SevenNet-0+D3(BJ) (machine-learned potential) predicts that Rb2LiBi (Cmcm) has a ΔH_f of -0.38 eV atom⁻¹. LDA predicts that Sr2CaPbTe4 (P2/m) (remark: doubtful: it includes the strain energy of another functional's geometry) has a ΔH_f of -1.36 eV atom⁻¹. AM05 predicts that NaLiTe (F-43m) has a ΔH_f of -0.92 eV atom⁻¹. LDA predicts that HfTaAl4 (F-43m) has a ΔH_f of -0.32 eV atom⁻¹. HSE06 predicts that C5Sn3 (R3m) has a ΔH_f of 1.42 eV atom⁻¹. r2SCAN gives LiYS2 (P3m1) a ΔH_f of -2.13 eV atom⁻¹. PET-OMAD-S (machine-learned potential) gives Mg2TaN3 (C2/m) a ΔH_f of -1.25 eV atom⁻¹. HSE06 gives TiAuB (P-3m1) (remark: doubtful: it includes the strain energy of another functional's geometry) a ΔH_f of -0.69 eV atom⁻¹. MACE-MPA-0 (machine-learned potential) predicts that CoCu2In (P4/mmm) has a ΔH_f of 0.12 eV atom⁻¹. PET-OMat-S (machine-learned potential) predicts that LuNi4Ge (F-43m) has a ΔH_f of -0.37 eV atom⁻¹. r2SCAN predicts that In5P2As3 (I-4m2) has a ΔH_f of -0.38 eV atom⁻¹. PBEsol predicts that In4AlN2Sb3 (R3m) has a ΔH_f of 0.18 eV atom⁻¹. SG4 predicts that Ga2AlNAs2 (P3m1) has a ΔH_f of -0.09 eV atom⁻¹. PBEsol gives AlB2AsPSb (Cm) a ΔH_f of 0.07 eV atom⁻¹. GAM gives NaLuAs2O6 (R3) (remark: doubtful: it includes the strain energy of another functional's geometry) a ΔH_f of -1.63 eV atom⁻¹. r2SCAN+SOC predicts that CuSi (Immm) has a ΔH_f of 0.08 eV atom⁻¹.